Computed values

Within r2SCAN+U, FeAs₃O₆ in Cmc2₁ is found to have an average volume per atom of 15.8 Å³ per atom.

Within r2SCAN, yttrium zirconium nitride (YZr₅N₄) in C2/m is found to have an average volume per atom of 15.1 Å³ per atom.

TlHoSe2 in R-3m was studied in r2SCAN+rVV10, where its average volume per atom equals 28.1 Å³ per atom.

Within HSE06, ordered Mg₀.₅Hg₀.₂₅Cd₀.₂₅S in I4̄2m is found to have an average volume per atom of 24.1 Å³ per atom.

Within vdW-DF3-opt2, sodium zirconium nitride (Na₂ZrN₂) in P3̄m1 is found to have an average volume per atom of 16.9 Å³ per atom.

Sr4Pd3Ge in Pmm2 was studied in r2SCAN, where its average volume per atom equals 28.4 Å³ per atom.

PbSi₂₆C₂₇ in F4̄3m was studied in r2SCANh, where its average volume per atom equals 10.5 Å³ per atom.

the Y-Mg-Rh compound YMg₄Rh in Pmma was studied in r2SCAN+rVV10, where its average volume per atom equals 21.8 Å³ per atom.